Computed values

* clean (110) facet of W, reaction Ru(tmm)(CO)3 → C7H5O3Ru* + H* (by C-H scission; Ru(tmm)(CO)3 = tricarbonyl(trimethylenemethane)ruthenium) at a full inhibitor layer of pyridine (bound by pyridine → C5H4N* + ½ H2; 4.7 per nm²), less one molecule per cell,, 1.48 nm² cell, gas at 10 Pa: transition-state theory on rev-vdW-DF2//r2SCAN+rVV10 (remark: not checked against measurements; the inhibitors move aside, over an unknown barrier; the top may be a constrained point on the way into the layer; with estimated vibrations) Arrhenius activation energy referenced to the adsorbed state at 250 °C 0.49 eV, log10(k/s⁻¹) from the adsorbed state at 250 °C 5.6, log10 of the rate constant of the reverse reaction in s⁻¹ at 250 °C 5.1, log10 of the reactive sticking coefficient at 250 °C -6.5
* TiN(111) + 1 ML O (next-layer N sites) + 1/3 ML H (on O), reaction O-H* + Ru(cymene)(chd) → O-Ru(chd)(cymene·H)* (Ru(cymene)(chd) = (1,3-cyclohexadiene)(p-cymene)ruthenium), 0.93 nm² cell: RPBE//r2SCAN+rVV10 (remark: not checked against measurements) reaction energy from the separated reactants to the adsorbed products 2.18 eV
* W native oxide, modeled as a-WO3 with 4.1 OH/nm², reaction [C4H9O3P]H* + HfCl4 → [C4H9O3P]HfCl3* + HCl at a full inhibitor layer of butylphosphonic acid (bound by BuPO3H2 + OH* → PC4H10O3* + H2O; 1.4 per nm²), less one molecule per cell,, 1.46 nm² cell, gas at 10 Pa: transition-state theory on ωB97M-V//r2SCAN+rVV10 (remark: not checked against measurements; one patch of a glass that a learned potential made; with estimated vibrations) log10 of the site-normalized net reaction rate in s⁻¹ at 150 °C, with competing channels neglected 4.2, log10 of the site-normalized net reaction rate in s⁻¹ at 250 °C, with competing channels neglected 4.1, log10 of the site-normalized net reaction rate in s⁻¹ at 350 °C, with competing channels neglected 4.1
* bare Mo(110), reaction MoCl5 → MoCl4* + Cl* at a full inhibitor layer of phenylphosphonic acid (bound by PhPO3H2 → PC6H6O3* + ½ H2; 2.0 per nm²), 1.54 nm² cell, gas at 10 Pa: transition-state theory on rev-vdW-DF2//r2SCAN+rVV10 (remark: not checked against measurements; each molecule is taken to wait as the bound ion; from a constrained structure, not a true saddle; other bonds change too; the adsorbed precursor is ionized, so this holds only at about one per cell; the inhibitors move aside, over an unknown barrier; with estimated vibrations) log10 of the site-normalized net reaction rate in s⁻¹ at 250 °C, with competing channels neglected -1.5, log10 of the site-normalized net reaction rate in s⁻¹ at 400 °C, with competing channels neglected 1.5, log10 of the site-normalized net reaction rate in s⁻¹ at 550 °C, with competing channels neglected 3.1
* a-SiO2 with a surface OH coverage of 4.1 per nm², reaction O-H* + RuCpEt(CO)2 → O-RuEt(CO)2* + CpH (RuCpEt(CO)2 = dicarbonyl(cyclopentadienyl)(ethyl)ruthenium) at a full inhibitor layer of bis(dimethylamino)dimethylsilane (bound by SiMe2(NMe2)2 + H* → SiC4H12N* + C2H7N; 2.1 per nm²), 1.45 nm² cell, gas at 10 Pa: transition-state theory on rev-vdW-DF2//r2SCAN+rVV10 (remark: not checked against measurements; an unconfirmed saddle; one patch of a glass that a learned potential made; the separated products may be too high; the slab has a lower form; with estimated vibrations) log10 of the site-normalized net reaction rate in s⁻¹ at 150 °C, with competing channels neglected -22.4, log10 of the site-normalized net reaction rate in s⁻¹ at 250 °C, with competing channels neglected -18.5, log10 of the site-normalized net reaction rate in s⁻¹ at 350 °C, with competing channels neglected -15.8
* clean (0001) facet of Ru, H2 adsorbed on a full inhibitor layer of (diethylamino)trimethylsilane (bound by SiMe3(NEt2) → SiC7H18N* + ½ H2; 1.9 per nm²), 1.57 nm² cell: optB88-vdW//r2SCAN+rVV10 (remark: r2SCAN+rVV10 missed its lab check on layers' densities and losses; includes a rearrangement of the surface; the adsorbed molecule has a nearly broken bond) E_ads of the molecule (negative = bound) -0.03 eV
* bare Pt(111), reaction Hf(NMe2)4 → Hf(NMe2)3* + NMe2* (Hf(NMe2)4 = tetrakis(dimethylamido)hafnium) at a full inhibitor layer of pyridine (bound by pyridine → C5H4N* + ½ H2; 4.2 per nm²), less one molecule per cell,, 1.67 nm² cell: optB88-vdW//r2SCAN+rVV10 (remark: not checked against measurements) reaction energy from the separated reactants to the adsorbed products 0.97 eV
* a-HfO2 with a surface OH coverage of 6.7 per nm², reaction O-H* + HfCl4 → O-HfCl3* + HCl at a full inhibitor layer of methanethiol (bound by MeSH + OH* → CH3S* + H2O; 3.3 per nm²), 1.19 nm² cell, gas at 10 Pa: transition-state theory on HSE06-D3(BJ)//r2SCAN+rVV10 (remark: not checked against measurements; one patch of a glass that a learned potential made; with estimated vibrations) Arrhenius activation energy referenced to the adsorbed state at 250 °C 0.52 eV, log10(k/s⁻¹) from the adsorbed state at 250 °C 8.1, log10 of the rate constant of the reverse reaction in s⁻¹ at 250 °C 6.1, Arrhenius-form activation energy for release of the gaseous product from the surface at 250 °C 0.39 eV, log10 of the desorption rate constant of the gaseous product in s⁻¹ at 250 °C 10.4, log10 of the reactive sticking coefficient at 250 °C 0.0